First-principles data

[HSE06] La₂AgIn₃ in P3m1, external pressure of 6 GPa: average volume per atom = 25 Å^3/atom